DFT results

Calculations on TiSn2O6 (#136) with r²SCAN yield a mean atomic volume of 11.6 Å3/atom.
Calculations on a (21-31)-oriented surface of ScZr7Ru (#146) with r²SCAN yield a surface energy of 1.69 J/m^2.
With r²SCAN+rVV10, we obtain for MnTe5 (Cmmm) a calculated density of 6.26 g/cm³, an E_hull (compound itself excluded from the hull) of 56 meV/atom, a cohesive energy of 2.81 eV atom⁻¹ and a DOS at the Fermi level of 0.26 per eV per atom.
With r²SCAN+rVV10, we obtain for Fe3RuS8 (#10) a bulk modulus of 163 GPa.